| Compound | Symmetry | Case | Functional | Surface energy γ [J/m²] |
|---|---|---|---|---|
| Sc4Co2Au | R-3m | (0001) facet, 21.3 Å film | r²SCAN+rVV10 | 1.42 |